1. reaction AlH(CH3)2* → AlH(CH3)* + CH3* on Al-terminated γ-TiAl(110) precovered with 3.7 CH3CH(CH3)O per nm², A = 1.37 nm²: harmonic transition-state theory on optB88-vdW//rev-vdW-DF2 (remark: the same calculation in rev-vdW-DF2 missed its lab check on clean surfaces' barriers; the layer rearranges into a higher form than its reference, and a lower one may exist; the search may have missed a lower arrangement of the layer; the barrier may be far too high, as the top wasn't joined to the reactant; no saddle, as the path falls straight to the products; further bonds break past the saddle) log10 of the reverse rate coefficient in s⁻¹ per surface site at 300 °C, for unit coverages of the reacting species -0.3
2. monoclinic zirconia [P21/c], N–N defect pair (N_O–N_O), charge +3, spin 1/2, on the O site with 3 Zr at a mean 2.09 Å and the O site with 3 Zr at a mean 2.09 Å, about C1 symmetry, nucleus: N with 1 N at 1.18 Å and 3 Zr at 2.36 to 2.86 Å, part of the defect and with the most spin, mean of 2 alike: r²SCAN on HSE06 geometries ¹⁴N nuclear quadrupole coupling constant 3.95 MHz, Voronoi spin population of the atom 0.379 electrons
3. inward hopping of F at the Cu (100) facet, 1.7 F atoms/nm², from the most stable surface site to the most stable site 2.15–4.3 Å below the surface: BEEF-vdW + harmonic transition-state theory on rescaled rev-vdW-DF2 geometries and vibrations (remark: not checked against measurements; has an imaginary mode, so a lower structure may lie near; a lower route may have been missed; the saddle leads to a state with a displaced host atom) log10 k (k in s⁻¹) at 200 °C -18.6, log10 k (k in s⁻¹) at 300 °C -13.2, log10 k (k in s⁻¹) at 400 °C -9.4
4. quartz (silica) [P3221], Zr–S defect pair (Zr_Si–S_O), spin magnetic moments of 1 and 0 μB in charge states +1 and 0, respectively: DD-r²SCAN (remark: it has rearranged away from the named sites) total mass-weighted distortion ΔQ (+1/0) 9.69 amu^½ Å, maximum atomic displacement between charge states +1 and 0 0.83 Å
5. cyclo-C(O)CHCH2CHCHCHCHCH_ads at the Rh(100) surface: rev-vdW-DF2 q_Bader(ads) -0.57 e, adsorption-induced work function shift Δφ for a surface area of 1.16 nm² per adsorbate -0.93 eV, maximum harmonic vibrational wavenumber of the adsorbate 3030 1/cm
6. the reaction Al(CH3)F2* → AlF2* + CH3* on Al/Ru-terminated RuAl(110): rev-vdW-DF2 (remark: this method puts whole depositions too far uphill) energy of reaction with all species adsorbed separately -0.09 eV
7. thermally activated (plasma-free) ALD of HfN on HfN(100) exposing both Hf and N, exposures in the order HfF4, H2, NH3, doses: 10 Pa for 2 s then 100 Pa for 10 s then 100 Pa for 10 s, with 5 s purges: a mean-field microkinetic model on rev-vdW-DF2 (worse than guessing on published processes) (remark: this model missed its lab check; the model lacks some of a nitride's states, so a lack of growth may be false; no growth of HfN; that may be false, as this functional puts deposition too far uphill) net Hf loading per cycle at T = 300 °C 0.00 atoms/nm², net N loading per cycle at T = 300 °C 0.00 atoms/nm², net Hf loading per cycle at T = 400 °C 0.00 atoms/nm², net N loading per cycle at T = 400 °C 0.00 atoms/nm²
8. In-Ga-O in the amorphous phase (In:Ga at. ratio 1:2), O atom (neighbours Ga at 1.86 Å (which has 4 O), Ga at 1.87 Å (3 O), In at 2.27 Å (6 O); 2.2 Å from the defect) at an O vacancy (charge 0; the missing O was bonded to 1 In and 2 Ga; nearest metals Ga at 1.2 Å, In at 2.2 Å, Ga at 2.6 Å, Ga at 2.8 Å and Ga at 3.5 Å), broadened by 1 eV, energy scale aligned to the experimental peak of ZnO: r²SCAN with a full core hole (remark: such values missed their lab check; a learned potential made the glass) X-ray absorption onset E_onset at the O K edge (0.25 Mb criterion) 531.87 eV, intensity-weighted mean energy of the O K-edge absorption (528–548 eV) 538.39 eV, energy of the 1st of 3 peaks in the oxygen K-edge X-ray absorption spectrum 533.3 eV, hν at the 2nd of 3 O K-edge absorption maxima 535.3 eV, oxygen K-edge NEXAFS peak position (3rd peak out of 3) 539.4 eV
9. Ce_Mg-doped MgZnO2 (Pmc21) at 12.5% site fraction, 2.6×10²¹ Ce/cm³, ordered alloy, neutral dopants in a periodic supercell, undoped r2SCAN lattice parameters, without SOC: TASK on r²SCAN geometries (remark: the same calculation in HSE06 missed its lab check) m*_opt along a (rigid-band model of the undoped host at the same electron density) 0.585 m₀, optical effective mass along b of the undoped host in the rigid-band approximation at the same electron concentration 0.621 m₀, c-axis electron conductivity mass of the pristine host under equivalent rigid-band n-type doping 0.593 m₀
10. clean monoclinic HfO2(001) slab, Si atom (in C6H16NSi; bonded to 2 H and N, and to O of the surface) of reacted SiH3(NiPr2) (split into C6H16NSi (on Hf and O) and H (on Hf)), coverage 0.95 × 10¹⁴ cm⁻²: r²SCAN+rVV10 (remark: the surface is metastable, as it has a lower form; other products may be lower) length of the shortest silicon–hydrogen bond 1.48 Å, longest Si-H bond distance 1.52 Å, d(Si–N) 1.68 Å, Si–O(surf) bond length 1.65 Å, height h above the top non-H atom of the adsorbate-free slab 1.2 Å
11. monoclinic gallium oxide, Sn–Li defect pair (Sn_Ga–Li_Ga), charge +1, spin 1, on the Ga site with 4 O at a mean 1.84 Å and the Ga site with 6 O at a mean 2.00 Å, about Cs symmetry, nucleus: O with 3 Ga at 1.85 to 1.96 Å, 2.51 Å from the atom with the most spin, mean of 2 alike: HSE06 isotropic part of the ¹⁷O hyperfine tensor -15.2 MHz, ¹⁷O anisotropic HFCC A_aniso (A∥ = A_iso + 2A_aniso) -10.2 MHz, CQ(¹⁷O) 3.78 MHz, asymmetry parameter of the electric-field-gradient (EFG) tensor 0.05, Voronoi spin population of the atom 0.114 electrons, s contribution to the site's PAW-sphere spin magnetisation 0.004 electrons
12. bare (10-10) facet of hexagonal wurtzite ZnO, adsorbed product of the step SiH3* → SiH2* + H* (earlier: SiH3(NiPr2) dissociates at its bond to NiPr2), coverage 0.75 × 10¹⁴ cm⁻²: r²SCAN on r²SCAN+rVV10 geometries (remark: the product may have lower forms) vacuum-level shift upon adsorption (vs. the adsorbate-free surface) -0.34 eV
13. Sc-doped wurtzite Zn0.67Mg0.33O with Sc on 8.33% of cation sites and charge-compensating vacancies on 4.17% of cation sites, zero stress, single Zn26Mg16Sc4O48 SQS, homogeneous polarization switching via the nonpolar h-BN-like phase: r2SCAN Ps along c (ΔP/2) 66.0 μC/cm²
14. m-ZrO2(010) with TiN(001) top and bottom electrodes and 5.5 additional O atoms per nm², Ti atom (bonded to 1 O at 1.96 Å, 5 N at 2.02 to 2.35 Å and 1 F at 2.08 Å; bonded to the added F; in the electrode's outer plane) at F on O's site (2.0 Å into the monoclinic ZrO2(010) from the electrode's outer plane) in a stack: PBEsol ΔSCF on r²SCAN geometries (remark: atoms' shifts narrowly missed their lab check; one small model of the interface) Ti 2p chemical shift relative to the same atom in the absence of the defect -0.17 eV, ΔEB^initial(Ti 2p) vs. the same atom without the defect 0.02 eV, contribution of final-state screening to the titanium 2p XPS shift compared with the same atom without the defect -0.19 eV
15. GaN (wurtzite), Be content 25% and Ge content 25% of cation sites, cell relaxed to zero stress, single Ga24Be12Ge12N48 SQS, lowest-energy polarization inversion path found with no imposed uniformity, 48 f.u.: HSE06 on r²SCAN+rVV10 geometries (remark: not checked against measurements) ferroelectric switching barrier 93.8 meV per formula unit
16. [Fe(C5H7O2)(OH)(H2O)3]⁰(aq), octahedral, quintet, ligand bound by 2 carbonyl O; ligand, in any protonation state: acetylacetonate: ωB97M-V/SMD//B3LYP-D4 with 12 explicit outer waters sum of IAO charges on the outer-shell water molecules -0.10 e